First-principles data

compound; symmetry; system; theory; remark; ΔE_sub [eV]
Ca₂PtAu; Amm2, orthorhombic; La incorporated on the Ca sublattice (next to 4 Au and 3 Pt), 1 out of 12; r²SCAN-L; doubtful: it includes the strain energy of another functional's geometry; -0.32
HfNiAl; P6̄2m, hexagonal; Au incorporated on the Ni sublattice (6-fold site), 1 out of 9; LDA; doubtful: it includes the strain energy of another functional's geometry; 0.68
NbIrCo₄; F4̄3m, cubic; Ni incorporated on the Co sublattice, 1 out of 16; r²SCAN; -; 0.08
CuInSSe; I2₁2₁2₁, orthorhombic; Pb incorporated on the Cu sublattice, 1 out of 8; HSE; -; 2.05
Ni₈In₂P; P4/mmm, tetragonal; Se incorporated on the P sublattice, 1 out of 4; r²SCAN+rVV10+SOC; -; 1.65
chalcopyrite copper indium sulfide; -; Li incorporated on the Cu sublattice, 1 out of 8; r²SCAN; -; -1.93
hexagonal zirconium monoxide; -; Ga incorporated on the Zr sublattice (6-fold site), 1 out of 18; HSE; -; 3.97
chrome carbide (Cr₃C₂); R3̄c, rhombohedral; Fe incorporated on the Cr sublattice, 1 out of 24; r²SCAN; doubtful: the cells may be in different spin or electronic states, so their differences needn't come from the stated change; -2.02